We ran DFT (r2SCAN) on Co6Si6Ti (#191) and found that its free-carrier plasma frequency is 3.40 eV, its rms electron group velocity at E_F is 4.06 ×10⁵ m/s, its λ × ρ_0 is 18.4 ×10⁻¹⁶ Ω m², its lowest plasma frequency ω_p is 2.16 eV, its maximum Drude plasma frequency is 5.03 eV and its ρλ along the most favorable axis is 8.82 ×10⁻¹⁶ Ω m².